Task: estimate the ωB97M-V//ωB97X-D3(BJ) result for TiFCl⁺ formation from gaseous TiFCl2⁺ by neutral loss of Cl (remark: not checked against measurements).
Answer: D(0 K) 3.29 eV

Q: What does LAK on r2SCAN geometries give for a Ga atom (bonded to 4 O; 3.65 Å from the defect) at an O vacancy (charge 0; the missing O was bonded to 2 Ga and 1 Zn; nearest metals Zn at 1.4 Å, Ga at 1.7 Å, Ga at 2.8 Å, Ga at 3.6 Å and In at 3.7 Å) in low-density amorphous InGaZnO4 (5.24 g/cm³) (remark: such values missed their lab check; a learned potential made the glass)?
A: The NQCC C_Q for Ga-71 is 15.0 MHz.

Task: estimate the RPBE//r2SCAN+rVV10 result for the clean Cu(100) surface after uptake of 1.0 O atoms/nm² (1.01 nm² slab cell) (remark: r2SCAN+rVV10 missed its lab check on level shifts).
Answer: electron work function 4.43 eV and change in work function from the unmodified surface 0.09 eV

Task: estimate the DLPNO-CCSD(T)/CBS//B3LYP-D4 plus ωB97M-V/SMD solvation result for the Si-C bond-breaking step in wet etching of low-k SiCOH (modeled by the SiF3-CH3 cluster) by aqueous HF2⁻ (no further explicit waters, etchant at 1 mol/L, associative path) (remark: this method missed its lab check; no saddle was found, so a constrained structure stands in for it; in ωB97M-V/SMD it lies below a neighboring minimum, so is no barrier from that side; with so few waters the separated reactants lie too high, so the etchant seems too reactive).
Answer: relative Gibbs energy of TS1 (Si-F formation, 25 °C, separated reactants taken as zero) 24.5 kJ mol⁻¹

Q: What does optB88-vdW//rev-vdW-DF2 give for the reaction Ru(CH3)Cp(CO)2* → RuCp(CO)2* + CH3* on Ru(0001) (remark: this method puts whole depositions too far uphill)?
A: The ΔEr (each adsorbed species calculated separately) is -1.12 eV.

Q: What does rev-vdW-DF2//r2SCAN+rVV10 give for tetrakis(dimethylamido)hafnium adsorbed on a full inhibitor layer of bis(dimethylamino)dimethylsilane (bound by SiMe2(NMe2)2 + H* → SiC4H12N* + C2H7N; 2.0 per nm²) on β-Si3N4(0001) with 6.0 OH/nm² and 6.0 NH/nm² (in-plane cell area 1.50 nm²) (remark: not checked against measurements; the slab has a lower form)?
A: The adsorption energy of the intact molecule, negative when bound is -0.54 eV.

Task: estimate the scalar-relativistic Hartree-Fock result for a single gas-phase pair of neutral Hf and Bi atoms (lowest-lying state found, measured from the free-atom dissociation limit) (remark: not checked against measurements).
Answer: V(r = 0.45 Å) 7887.1 eV, V(r = 0.5 Å) 5498.5 eV, V(r = 0.6 Å) 2828.9 eV, V(r = 0.7 Å) 1575.1 eV, V(r = 0.8 Å) 919.4 eV and V(r = 0.9 Å) 558.6 eV

Task: estimate the HSE06-D3(BJ)//r2SCAN+rVV10 result for H2 adsorbed on hydroxylated monoclinic ZrO2(-111), with 4.5 bridging OH per nm², carrying the product of O-H* + MoO2Cl2 → O-MoO2Cl* + HCl (in-plane cell area 1.33 nm²) (remark: not checked against measurements; the precursor's own reaction is doubtful).
Answer: adsorption energy of the intact molecule, negative when bound -0.20 eV